Relaxed structures from a DFT study of Ti on Cd's site in CdTe (F-43m)

They can include metastable forms and reference structures, such as a clean host or a free molecule. Learned potentials proposed many of the starting structures, and made any amorphous part.

A periodic cell (Cd107Te108Ti, net moment 2 μB), relaxed in HSE06:
216
Lattice="0 0 19.6721 0 19.6724 0 -19.6724 0 0" pbc="T T T"
Cd -13.116 0 0
Cd -6.557 0 0
Ti 0.002 -0.002 0.001
Cd -16.396 3.277 0.004
Cd -9.836 3.279 0
Cd -13.116 6.557 0
Cd -6.557 6.557 0
Cd 0 6.556 0
Cd -16.394 9.836 0
Cd -9.836 9.836 0
Cd -3.279 9.836 0
Cd -13.116 13.116 0.001
Cd -6.557 13.116 -0.001
Cd 0 13.116 0
Cd -9.836 16.394 0
Cd -3.278 16.395 0.003
Te -18.046 1.626 1.626
Te -11.476 1.639 1.639
Te -4.917 1.639 1.639
Te -14.755 4.917 1.639
Te -8.197 4.918 1.64
Te -1.639 4.917 1.639
Te -18.033 8.197 1.639
Te -11.476 8.196 1.639
Te -4.918 8.197 1.64
Te -14.755 11.476 1.64
Te -8.196 11.476 1.639
Te -1.639 11.476 1.639
Te -18.033 14.756 1.639
Te -11.476 14.755 1.64
Te -4.917 14.755 1.639
Te -14.756 18.033 1.639
Te -8.197 18.033 1.639
Te -1.626 18.046 1.626
Cd -16.395 0.004 3.277
Cd -9.836 0 3.278
Cd -19.669 3.277 3.278
Cd -13.115 3.278 3.278
Cd -6.557 3.279 3.278
Cd -16.394 6.558 3.278
Cd -9.836 6.558 3.278
Cd -3.278 6.557 3.278
Cd -13.115 9.836 3.279
Cd -6.557 9.836 3.278
Cd 0 9.836 3.278
Cd -16.395 13.116 3.278
Cd -9.836 13.115 3.278
Cd -3.278 13.115 3.278
Cd -13.116 16.395 3.278
Cd -6.558 16.395 3.278
Cd -0.005 16.396 3.277
Cd -3.278 19.669 3.276
Te -14.755 1.639 4.917
Te -8.196 1.639 4.918
Te -1.639 1.639 4.917
Te -18.033 4.917 4.917
Te -11.476 4.918 4.918
Te -4.918 4.918 4.918
Te -14.755 8.196 4.918
Te -8.197 8.197 4.918
Te -1.639 8.196 4.918
Te -18.033 11.476 4.918
Te -11.475 11.476 4.918
Te -4.918 11.476 4.918
Te -14.754 14.754 4.918
Te -8.196 14.755 4.918
Te -1.639 14.755 4.918
Te -18.033 18.033 4.917
Te -11.475 18.033 4.918
Te -4.917 18.033 4.917
Cd -13.116 0 6.557
Cd -6.557 0.001 6.557
Cd 0 0 6.556
Cd -16.395 3.278 6.557
Cd -9.836 3.279 6.557
Cd -3.278 3.278 6.556
Cd -13.115 6.557 6.557
Cd -6.557 6.558 6.557
Cd -0.001 6.557 6.556
Cd -16.394 9.836 6.557
Cd -9.836 9.836 6.557
Cd -3.279 9.836 6.557
Cd -13.115 13.115 6.557
Cd -6.558 13.115 6.557
Cd 0.001 13.116 6.557
Cd -16.394 16.395 6.556
Cd -9.836 16.394 6.557
Cd -3.278 16.394 6.557
Te -18.033 1.639 8.197
Te -11.476 1.639 8.197
Te -4.918 1.639 8.197
Te -14.755 4.918 8.196
Te -8.197 4.918 8.197
Te -1.639 4.918 8.197
Te -18.033 8.196 8.196
Te -11.476 8.197 8.197
Te -4.918 8.197 8.197
Te -14.754 11.476 8.197
Te -8.197 11.475 8.197
Te -1.639 11.476 8.196
Te -18.033 14.755 8.197
Te -11.475 14.754 8.197
Te -4.918 14.754 8.197
Te -14.755 18.033 8.197
Te -8.196 18.033 8.196
Te -1.639 18.033 8.197
Cd -16.394 0 9.836
Cd -9.836 0 9.836
Cd -3.279 0 9.836
Cd -13.115 3.279 9.836
Cd -6.557 3.279 9.836
Cd 0 3.279 9.836
Cd -16.394 6.557 9.836
Cd -9.836 6.558 9.836
Cd -3.278 6.558 9.836
Cd -13.115 9.836 9.836
Cd -6.557 9.836 9.836
Cd 0 9.836 9.836
Cd -16.394 13.115 9.836
Cd -9.836 13.115 9.836
Cd -3.279 13.115 9.836
Cd -13.115 16.394 9.836
Cd -6.558 16.394 9.836
Cd 0 16.394 9.836
Te -14.755 1.639 11.476
Te -8.196 1.639 11.476
Te -1.639 1.639 11.476
Te -18.033 4.918 11.476
Te -11.475 4.918 11.475
Te -4.917 4.918 11.476
Te -14.754 8.197 11.475
Te -8.197 8.197 11.476
Te -1.639 8.196 11.476
Te -18.033 11.476 11.476
Te -11.476 11.475 11.476
Te -4.918 11.475 11.476
Te -14.754 14.754 11.476
Te -8.197 14.754 11.476
Te -1.639 14.755 11.476
Te -18.033 18.033 11.476
Te -11.476 18.033 11.476
Te -4.918 18.033 11.476
Cd -13.116 0.001 13.115
Cd -6.557 0 13.115
Cd 0 0 13.116
Cd -16.394 3.279 13.116
Cd -9.836 3.279 13.115
Cd -3.278 3.278 13.115
Cd -13.115 6.558 13.115
Cd -6.557 6.558 13.115
Cd 0.001 6.557 13.116
Cd -16.394 9.836 13.115
Cd -9.836 9.836 13.115
Cd -3.278 9.836 13.115
Cd -13.115 13.115 13.115
Cd -6.558 13.115 13.115
Cd 0 13.116 13.115
Cd -16.394 16.394 13.115
Cd -9.836 16.394 13.115
Cd -3.278 16.394 13.116
Te -18.033 1.639 14.755
Te -11.476 1.64 14.755
Te -4.917 1.639 14.755
Te -14.754 4.918 14.754
Te -8.196 4.918 14.755
Te -1.639 4.917 14.756
Te -18.033 8.197 14.755
Te -11.476 8.197 14.754
Te -4.917 8.196 14.755
Te -14.754 11.476 14.755
Te -8.197 11.475 14.754
Te -1.639 11.476 14.755
Te -18.033 14.755 14.755
Te -11.476 14.754 14.754
Te -4.918 14.754 14.754
Te -14.755 18.033 14.755
Te -8.197 18.033 14.755
Te -1.639 18.033 14.756
Cd -9.837 0 16.394
Cd -3.277 0.004 16.396
Cd -13.116 3.278 16.394
Cd -6.557 3.278 16.394
Cd -0.004 3.277 16.395
Cd -16.394 6.557 16.394
Cd -9.836 6.558 16.394
Cd -3.278 6.558 16.394
Cd -13.115 9.836 16.394
Cd -6.557 9.836 16.393
Cd 0 9.837 16.393
Cd -16.394 13.115 16.394
Cd -9.837 13.115 16.394
Cd -3.278 13.116 16.394
Cd -19.669 16.395 16.394
Cd -13.115 16.394 16.394
Cd -6.557 16.394 16.394
Cd -16.396 19.669 16.395
Te -14.756 1.639 18.033
Te -8.197 1.639 18.033
Te -1.625 1.625 18.048
Te -18.033 4.917 18.033
Te -11.476 4.918 18.033
Te -4.917 4.917 18.033
Te -14.755 8.197 18.033
Te -8.196 8.196 18.033
Te -1.639 8.197 18.033
Te -18.033 11.476 18.033
Te -11.476 11.476 18.034
Te -4.918 11.476 18.033
Te -14.755 14.755 18.033
Te -8.197 14.754 18.033
Te -1.639 14.755 18.033
Te -18.046 18.046 18.046
Te -11.476 18.033 18.033
Te -4.917 18.033 18.033
Cd -3.277 3.277 19.668
Cd -16.395 16.395 19.668

A periodic cell (Cd107Te108Ti, charge +1, net moment 1 μB), relaxed in HSE06:
216
Lattice="0 0 19.6721 0 19.6724 0 -19.6724 0 0" pbc="T T T"
Cd -13.092 0 0
Cd -6.581 0 0
Cd -9.837 3.283 0
Cd -3.279 3.279 0.03
Cd -13.127 6.546 0.004
Cd 0 6.581 0
Cd -16.39 9.836 0
Cd -9.836 9.836 0
Cd -3.283 9.836 0
Cd -6.546 13.127 0.004
Cd 0 13.092 0
Cd -16.394 16.394 0.029
Cd -9.836 16.39 0
Ti -19.669 19.669 0.002
Te -18.109 1.563 1.6
Te -11.471 1.64 1.642
Te -4.924 1.634 1.633
Te -14.778 4.894 1.641
Te -8.194 4.918 1.636
Te -1.635 4.924 1.633
Te -18.031 8.201 1.642
Te -11.482 8.19 1.635
Te -4.918 8.194 1.636
Te -14.754 11.478 1.637
Te -8.19 11.482 1.635
Te -1.64 11.471 1.642
Te -18.037 14.748 1.633
Te -11.478 14.754 1.637
Te -4.894 14.778 1.641
Te -14.749 18.037 1.633
Te -8.201 18.031 1.642
Te -1.563 18.109 1.601
Cd -9.836 0 3.284
Cd -3.29 0.037 3.295
Cd -13.112 3.275 3.279
Cd -6.564 3.286 3.283
Cd -0.037 3.29 3.295
Cd -16.398 6.561 3.279
Cd -9.837 6.559 3.277
Cd -3.287 6.564 3.283
Cd -13.113 9.836 3.277
Cd -6.56 9.837 3.277
Cd 0 9.836 3.284
Cd -16.386 13.109 3.283
Cd -9.836 13.113 3.277
Cd -3.275 13.112 3.279
Cd -19.636 16.382 3.295
Cd -13.109 16.386 3.283
Cd -6.561 16.397 3.279
Cd -16.383 19.637 3.295
Te -14.77 1.637 4.906
Te -8.194 1.638 4.917
Te -1.638 1.638 4.936
Te -18.035 4.902 4.905
Te -11.477 4.916 4.914
Te -4.918 4.918 4.917
Te -14.756 8.194 4.914
Te -8.197 8.197 4.915
Te -1.638 8.194 4.917
Te -18.033 11.478 4.917
Te -11.475 11.475 4.915
Te -4.916 11.477 4.914
Te -14.754 14.753 4.918
Te -8.195 14.756 4.914
Te -1.638 14.769 4.906
Te -18.033 18.034 4.936
Te -11.478 18.033 4.917
Te -4.902 18.034 4.905
Cd -13.12 -0.001 6.553
Cd -6.553 0 6.553
Cd 0 0 6.582
Cd -16.395 3.278 6.563
Cd -9.836 3.279 6.557
Cd -3.29 3.29 6.571
Cd -13.114 6.558 6.556
Cd -6.561 6.561 6.559
Cd 0 6.553 6.553
Cd -16.393 9.836 6.557
Cd -9.836 9.836 6.557
Cd -3.279 9.836 6.557
Cd -13.112 13.112 6.559
Cd -6.558 13.114 6.556
Cd 0.001 13.12 6.553
Cd -16.383 16.383 6.571
Cd -9.836 16.393 6.557
Cd -3.278 16.395 6.563
Te -18.031 1.641 8.203
Te -11.478 1.636 8.192
Te -4.921 1.639 8.198
Te -14.755 4.917 8.194
Te -8.197 4.917 8.196
Te -1.639 4.921 8.198
Te -18.035 8.194 8.191
Te -11.476 8.196 8.196
Te -4.917 8.197 8.196
Te -14.754 11.474 8.197
Te -8.196 11.476 8.196
Te -1.637 11.478 8.192
Te -18.033 14.751 8.198
Te -11.475 14.754 8.197
Te -4.917 14.755 8.194
Te -14.751 18.033 8.198
Te -8.194 18.035 8.191
Te -1.641 18.03 8.203
Cd -16.388 0 9.836
Cd -9.836 0 9.836
Cd -3.285 0 9.836
Cd -13.111 3.28 9.833
Cd -6.562 3.28 9.839
Cd 0 3.285 9.836
Cd -16.392 6.562 9.833
Cd -9.836 6.559 9.836
Cd -3.28 6.562 9.839
Cd -13.113 9.836 9.836
Cd -6.559 9.836 9.836
Cd 0 9.836 9.836
Cd -16.392 13.111 9.839
Cd -9.836 13.113 9.836
Cd -3.28 13.111 9.833
Cd -13.111 16.392 9.839
Cd -6.562 16.392 9.833
Cd 0 16.388 9.836
Te -14.751 1.639 11.475
Te -8.194 1.636 11.481
Te -1.642 1.641 11.469
Te -18.034 4.921 11.474
Te -11.475 4.917 11.476
Te -4.917 4.917 11.478
Te -14.755 8.197 11.476
Te -8.196 8.196 11.477
Te -1.637 8.194 11.481
Te -18.035 11.478 11.481
Te -11.476 11.476 11.477
Te -4.917 11.475 11.476
Te -14.755 14.755 11.479
Te -8.197 14.754 11.476
Te -1.639 14.751 11.475
Te -18.031 18.03 11.47
Te -11.478 18.035 11.481
Te -4.921 18.033 11.474
Cd -13.12 0 13.119
Cd -6.552 0 13.12
Cd 0 0 13.09
Cd -16.383 3.29 13.101
Cd -9.836 3.279 13.115
Cd -3.278 3.278 13.109
Cd -13.112 6.561 13.113
Cd -6.559 6.558 13.116
Cd 0 6.552 13.12
Cd -16.393 9.836 13.115
Cd -9.836 9.836 13.115
Cd -3.279 9.836 13.115
Cd -13.114 13.114 13.116
Cd -6.561 13.112 13.113
Cd 0 13.12 13.119
Cd -16.395 16.395 13.109
Cd -9.836 16.393 13.115
Cd -3.29 16.383 13.101
Te -18.034 1.639 14.737
Te -1.639 18.034 14.737
Te -11.478 1.638 14.756
Te -4.902 1.637 14.768
Te -14.754 4.918 14.755
Te -8.195 4.916 14.759
Te -1.638 4.902 14.768
Te -18.034 8.194 14.756
Te -11.475 8.197 14.757
Te -4.916 8.195 14.759
Te -14.756 11.477 14.759
Te -8.197 11.475 14.758
Te -1.639 11.478 14.756
Te -18.034 14.77 14.767
Te -11.477 14.756 14.759
Te -4.918 14.754 14.755
Te -14.77 18.034 14.767
Te -8.194 18.034 14.756
Cd -16.382 0.037 16.376
Cd -9.836 0 16.388
Cd -19.636 3.289 16.378
Cd -13.109 3.286 16.389
Cd -6.56 3.275 16.393
Cd -16.386 6.564 16.389
Cd -9.836 6.56 16.396
Cd -3.275 6.56 16.393
Cd -13.113 9.837 16.396
Cd -6.56 9.835 16.396
Cd 0 9.836 16.388
Cd -16.397 13.112 16.393
Cd -9.837 13.113 16.396
Cd -3.286 13.109 16.389
Cd -13.112 16.397 16.393
Cd -6.564 16.386 16.389
Cd -0.037 16.382 16.376
Cd -3.289 19.637 16.378
Te -14.748 1.634 18.04
Te -8.201 1.641 18.031
Te -18.038 4.924 18.039
Te -11.478 4.918 18.036
Te -4.893 4.893 18.032
Te -14.754 8.194 18.036
Te -8.19 8.19 18.038
Te -1.641 8.201 18.031
Te -18.031 11.471 18.031
Te -11.482 11.482 18.038
Te -4.918 11.478 18.036
Te -1.634 14.748 18.04
Te -14.778 14.778 18.032
Te -8.194 14.754 18.036
Te -11.471 18.031 18.031
Te -4.924 18.038 18.039
Te -1.559 1.56 18.075
Te -18.11 18.11 18.07
Cd -16.393 3.28 19.642
Cd -3.28 16.393 19.642
Cd -6.546 6.546 19.669
Cd -13.127 13.127 19.669

A periodic cell (Cd107Te108Ti, charge +1, net moment 1 μB), relaxed in HSE06:
216
Lattice="0 0 19.6721 0 19.6724 0 -19.6724 0 0" pbc="T T T"
Cd -13.092 0 0
Cd -6.581 0 0
Cd -9.837 3.284 0
Cd -3.289 3.294 0.036
Cd -13.12 6.553 0
Cd -6.553 6.553 0
Cd 0 6.583 0
Cd -16.388 9.837 0
Cd -9.836 9.836 0
Cd -3.285 9.837 0
Cd -13.12 13.12 0.001
Cd -6.553 13.12 0
Cd 0 13.09 0
Cd -16.383 16.378 0.036
Cd -9.836 16.389 0
Ti -19.67 19.67 0.003
Te -18.11 1.602 1.562
Te -11.471 1.641 1.641
Te -4.924 1.633 1.635
Te -14.77 4.905 1.638
Te -8.194 4.916 1.639
Te -1.639 4.936 1.638
Te -18.031 8.203 1.642
Te -11.478 8.191 1.637
Te -4.921 8.198 1.639
Te -14.751 11.474 1.639
Te -8.194 11.481 1.637
Te -1.641 11.469 1.642
Te -18.034 14.737 1.639
Te -11.478 14.756 1.639
Te -4.902 14.767 1.638
Te -14.749 18.039 1.635
Te -8.201 18.031 1.641
Te -1.564 18.072 1.563
Cd -9.836 0 3.283
Cd -3.28 0.031 3.28
Cd -13.112 3.279 3.275
Cd -6.564 3.284 3.286
Cd -0.037 3.296 3.29
Cd -16.395 6.564 3.277
Cd -9.836 6.557 3.279
Cd -3.29 6.571 3.29
Cd -13.111 9.834 3.28
Cd -6.562 9.839 3.28
Cd 0 9.836 3.284
Cd -16.383 13.102 3.29
Cd -9.836 13.116 3.279
Cd -3.278 13.109 3.278
Cd -19.637 16.378 3.29
Cd -13.109 16.39 3.286
Cd -6.561 16.394 3.275
Cd -16.394 19.644 3.279
Te -14.778 1.641 4.894
Te -8.194 1.636 4.918
Te -1.634 1.633 4.925
Te -18.034 4.905 4.903
Te -11.478 4.914 4.916
Te -4.919 4.917 4.918
Te -14.755 8.194 4.917
Te -8.197 8.196 4.918
Te -1.639 8.198 4.921
Te -18.033 11.474 4.921
Te -11.475 11.476 4.918
Te -4.917 11.478 4.917
Te -14.754 14.755 4.919
Te -8.195 14.758 4.916
Te -1.638 14.767 4.903
Te -18.038 18.039 4.924
Te -11.478 18.036 4.918
Te -4.894 18.032 4.894
Cd -13.127 0.004 6.546
Cd -6.546 19.669 6.546
Cd 0 0 6.581
Cd -16.398 3.279 6.56
Cd -9.837 3.277 6.559
Cd -3.287 3.284 6.563
Cd -13.114 6.556 6.558
Cd -6.561 6.559 6.561
Cd 0 6.553 6.552
Cd -16.392 9.834 6.561
Cd -9.836 9.836 6.559
Cd -3.28 9.84 6.562
Cd -13.112 13.113 6.561
Cd -6.559 13.117 6.558
Cd 0 13.12 6.552
Cd -16.386 16.389 6.563
Cd -9.836 16.396 6.559
Cd -3.275 16.394 6.56
Te -18.031 1.641 8.201
Te -11.482 1.634 8.191
Te -4.918 1.636 8.194
Te -14.756 4.914 8.195
Te -8.197 4.915 8.197
Te -1.639 4.917 8.194
Te -18.035 8.191 8.194
Te -11.476 8.195 8.196
Te -4.918 8.196 8.198
Te -14.755 11.476 8.198
Te -8.196 11.477 8.196
Te -1.637 11.481 8.195
Te -18.034 14.756 8.194
Te -11.475 14.757 8.197
Te -4.916 14.758 8.195
Te -14.754 18.036 8.194
Te -8.19 18.038 8.191
Te -1.641 18.031 8.201
Cd -16.39 0 9.836
Cd -9.836 0 9.836
Cd -3.283 0 9.836
Cd -13.113 3.277 9.835
Cd -6.56 3.277 9.837
Cd 0 3.284 9.836
Cd -16.393 6.557 9.836
Cd -9.836 6.558 9.836
Cd -3.279 6.558 9.836
Cd -13.114 9.836 9.836
Cd -6.559 9.836 9.836
Cd 0 9.836 9.836
Cd -16.393 13.116 9.836
Cd -9.836 13.115 9.836
Cd -3.279 13.115 9.836
Cd -13.113 16.396 9.836
Cd -6.56 16.396 9.835
Cd 0 16.389 9.836
Te -14.754 1.636 11.478
Te -8.19 1.634 11.482
Te -1.641 1.642 11.471
Te -18.034 4.916 11.478
Te -11.475 4.915 11.475
Te -4.916 4.914 11.477
Te -14.755 8.196 11.475
Te -8.196 8.195 11.476
Te -1.637 8.191 11.478
Te -18.035 11.481 11.478
Te -11.476 11.477 11.476
Te -4.918 11.476 11.475
Te -14.756 14.758 11.478
Te -8.197 14.757 11.475
Te -1.639 14.756 11.479
Te -18.031 18.031 11.471
Te -11.482 18.038 11.482
Te -4.918 18.036 11.478
Cd -6.546 0.004 13.126
Cd 0 0 13.091
Cd -16.386 3.284 13.108
Cd -9.836 3.277 13.113
Cd -3.276 3.279 13.112
Cd -13.112 6.559 13.111
Cd -6.559 6.556 13.114
Cd 0 6.553 13.12
Cd -16.393 9.839 13.11
Cd -9.836 9.836 13.113
Cd -3.28 9.833 13.11
Cd -13.114 13.117 13.114
Cd -6.561 13.113 13.111
Cd 0 13.12 13.12
Cd -16.397 16.394 13.112
Cd -9.837 16.396 13.113
Cd -3.287 16.389 13.108
Cd -13.127 19.669 13.126
Te -18.038 1.633 14.748
Te -1.635 18.04 14.748
Te -11.478 1.636 14.754
Te -4.894 1.641 14.779
Te -14.754 4.917 14.754
Te -8.195 4.914 14.756
Te -1.638 4.905 14.77
Te -18.034 8.198 14.751
Te -11.475 8.196 14.755
Te -4.917 8.194 14.755
Te -14.755 11.478 14.755
Te -8.197 11.476 14.755
Te -1.639 11.474 14.751
Te -18.034 14.767 14.77
Te -11.478 14.758 14.756
Te -4.918 14.755 14.754
Te -14.778 18.032 14.778
Te -8.195 18.036 14.754
Cd -16.393 0.031 16.392
Cd -9.837 0 16.389
Cd -19.637 3.294 16.383
Cd -13.109 3.283 16.386
Cd -6.56 3.279 16.397
Cd -16.383 6.571 16.382
Cd -9.836 6.557 16.393
Cd -3.278 6.563 16.394
Cd -13.111 9.839 16.392
Cd -6.562 9.834 16.392
Cd 0 9.837 16.388
Cd -16.395 13.11 16.395
Cd -9.837 13.116 16.393
Cd -3.29 13.102 16.382
Cd -13.112 16.394 16.397
Cd -6.564 16.39 16.386
Cd -0.037 16.378 16.382
Cd -3.279 19.643 16.393
Te -14.748 1.633 18.038
Te -8.201 1.641 18.031
Te -18.034 4.936 18.033
Te -11.479 4.916 18.034
Te -4.902 4.905 18.035
Te -14.751 8.198 18.033
Te -8.194 8.191 18.036
Te -1.642 8.203 18.031
Te -18.031 11.469 18.031
Te -11.478 11.481 18.036
Te -4.921 11.475 18.033
Te -1.638 14.737 18.034
Te -14.769 14.767 18.035
Te -8.194 14.756 18.034
Te -11.471 18.031 18.032
Te -4.924 18.04 18.037
Te -1.56 1.597 18.113
Te -18.109 18.072 18.109
Cd -16.382 3.297 19.634
Cd -3.291 16.377 19.635
